Computed values

RhCu8Zn6 (No. 148) by DFT (r2SCAN) -> ΔE_f -0.06 eV atom⁻¹
CuAg4Ga7 (No. 164) by DFT (r2SCAN) -> ΔE_f 0.05 eV atom⁻¹
Pr2ReO5 (No. 87) by DFT (r2SCAN) -> ΔE_f -2.97 eV atom⁻¹
Rb2Nb3Br9 (C2/m) by r²SCAN+rVV10 -> ΔE_f -1.35 eV atom⁻¹
Li4Mn3Cr(PO4)4 (No. 6) by r²SCAN+U -> ΔE_f -2.50 eV atom⁻¹
Li2CeBr6 (P-31c) by r²SCAN+rVV10 -> ΔE_f -1.75 eV atom⁻¹
Y2Ni6Ge3 (No. 189) by DFT (r2SCAN) -> ΔE_f -0.50 eV atom⁻¹
Ir2NbAl (No. 123) by DFT (r2SCAN) -> ΔE_f -0.87 eV atom⁻¹